First-principles data

r2SCAN+rVV10 run on initially bare monoclinic WO3 (001) surface after exchanging 2.8 O nm⁻² for 2 F apiece, surface area of 1.08 nm² per cell finished: mean Bader charge (added F bonded to 1 W) = -0.60 e, mean F-W bond length (added F bonded to 1 W) = 1.856 Å
r2SCAN+rVV10 run on rearranged form of fluorinated α-Al2O3(1-102), with terminal F and bridging F, after adsorbing 4.9 HF per nm², surface area of 1.22 nm² per cell (remark: a rebuilt layer, which a real surface needn't reach) finished: mean Bader charge (added H bonded to 1 O) = 0.65 e, mean H-O bond length (added H bonded to 1 O) = 0.973 Å
r2SCAN+rVV10 run on fluorinated anatase TiO2(101), with 5.2 terminal F and 5.2 bridging F per nm², after replacing 0.9 O per nm² by 2 F each, 1.16 nm² cell (remark: a rebuilt layer, which a real surface needn't reach) finished: mean Bader charge (added F bonded to 1 Ti) = -0.57 e, mean F-Ti bond length (added F bonded to 1 Ti) = 1.743 Å
r2SCAN+rVV10 run on 4H-SiC(0001) terminated by one H per top-layer Si atom, after adsorption of 12.2 H nm⁻², surface area of 0.98 nm² per cell (remark: a rebuilt layer, which a real surface needn't reach; on the hexagonally stacked one of this polytype's two terraces) finished: mean Bader charge (added H bonded to 1 C) = 0.02 e, mean H-C bond length (added H bonded to 1 C) = 1.093 Å